Computed values

* magnesium aluminum oxide spinel: HSEsol calculated largest spacing between adjacent energy levels near the Fermi level 7.092 eV, calculated highest occupied to lowest unoccupied eigenvalue gap 7.092 eV
* tetragonal Pd6ZnSi(100) surface (space group I4/mmm, no. 139), 4.0 Å thin film: HSE03 (remark: doubtful) average DOS within approximately ±0.2 eV of the Fermi level 0.302 states/eV per atom
* rhombohedral La5NS4(11-20) surface (space group R-3m, no. 166), 7.9 Å thin film: HISS (remark: doubtful: it includes the strain energy of another functional's geometry) specific surface energy 1.07 J m⁻²
* orthorhombic AuAg4Al (space group Cmmm, no. 65): GGA-PBEsol (remark: without LO-TO splitting) highest optical phonon frequency at Γ 202 cm-1
* Sc2Pd9Te (space group P4/mmm): r²SCAN E_form -0.66 eV/atom
* V3PtS7Te (space group R3m): DFT-LDA net magnetization 0.19 μB/atom
* monoclinic La2C2N4ClF (space group Pm, no. 6): PET-MAD-S 1.6 (machine-learned potential) E_form -1.68 eV/atom
* tetragonal HfZr2C3 (space group I4/mmm, no. 139): r2SCAN+D3(BJ)+SOC average DOS within approximately ±0.2 eV of the Fermi level 0.119 states/eV per atom